First-principles data

With RPBE, we obtain for the (100) surface plane of NiZrGe2 in Pmn21 (7.9 Å film) a surface energy per unit area of 1.12 J/m².
Calculations on the (010) surface of HfZrN2 in C2/m (4.8 Å film) with PET-OMat-S (machine-learned potential) yield a surface energy per unit area of 2.00 J/m².
With DFT (PBEsol), we obtain for the (100) surface plane of Ti2CaSrO6 in I-42m (10.8 Å film) a surface energy per unit area of 1.01 J/m².
Calculations on the (110) surface of BaSrO2 in P4/mmm (8.2 Å film) with DFT (PBE) yield a surface energy per unit area of 0.36 J/m².
With DFT (r2SCAN), we obtain for the (010) surface of ScNbSi2 in Pmc21 (15.6 Å film) a surface energy per unit area of 2.03 J/m².
Calculations on the (001) surface of Co2P in Pnma (6.5 Å film) with DFT (PBEsol) yield a surface energy per unit area of 2.33 J/m².
Calculations on the (010) surface plane of AlGa2AsSb2 in Imm2 (6.4 Å film) with DFT (PBE) yield a surface energy per unit area of 0.53 J/m².
Calculations on the (001) surface of monoclinic ZrO2 in P21/c (5.2 Å film) with DFT (r2SCAN) yield a surface energy per unit area of 1.37 J/m². Experimentally, ZrO2 (monoclinic, P21/c) has a mean surface energy of 3.4 J/m² (surface enthalpy, anhydrous surface, averaged over facets, calorimetry on nanoparticles).
With DFT (LDA), we obtain for the (100) surface plane of Si4C in I-4m2 (7.0 Å film) (remark: doubtful: it includes the strain energy of another functional's geometry) a surface energy per unit area of 1.37 J/m².
With MACE-MPA-0 (machine-learned potential), we obtain for the (001) surface plane of NiCoSi4 in C2/m (12.9 Å film) a surface energy per unit area of 1.64 J/m².
With PET-MAD-S 1.6 (machine-learned potential), we obtain for the (11-20) surface plane of Al3GaPAs3 in R3m (8.0 Å film) a surface energy per unit area of 0.82 J/m².
With DFT (PBE), we obtain for the (10-10) surface of Sc2GaN3 in P-3m1 (5.5 Å film) a surface energy per unit area of 1.80 J/m².
With RPBE, we obtain for the (110) surface plane of rocksalt scandium(III) nitride in Fm-3m (6.3 Å film) (remark: doubtful: it includes the strain energy of another functional's geometry) a surface energy per unit area of 2.46 J/m².
Calculations on the (11-20) surface plane of FeNi in P-6m2 (3.7 Å film) with EAM (force field) yield a surface energy per unit area of 1.85 J/m².
With DFT (PBE), we obtain for the (001) surface plane of Ag2CO3 (disilver carbonate) in P21/m (15.0 Å film) a surface energy per unit area of 0.31 J/m².
Calculations on the (001) surface plane of Cu (copper) (21.7 Å film) with rVV10 (remark: doubtful: it includes the strain energy of another functional's geometry) yield a surface energy per unit area of 1.64 J/m². Measurements on Cu (Fm-3m) find a mean surface energy of 1.65 J/m².